Simulation summary

compound & system & theory & remark & Bader charge of Ru (ground state) [e] & Bader charge of Ru (with the core hole, counting its charge) [e] \\
\hline
H-covered Ru(0001) (θ = 1 ML, fcc sites) & surface Ru atom (bonded to 2 H and 9 Ru, and to Hf of the adsorbate; level with the adsorbate-free surface's top heavy atom; one of 2 alike) beside intact adsorbed Hf(NMe2)4, coverage 0.99 per nm² & r2SCAN on r2SCAN+rVV10 geometries & partly dissociated, with a bond stretched by over 18%; a bond of the surface opens & -0.09 & -0.37 \\